Simulation summary

wurtzite ZnO with 4.17% Co on the cation sublattice, zero stress, single Zn46Co2O48 SQS, lowest-energy unconstrained switching path found, 48 f.u. reversed | HSE06 on r2SCAN+rVV10 geometries (remark: a structure has almost no gap, so the k-mesh may be too coarse) | calculated band gap E_g (at the transition state): 2.0 eV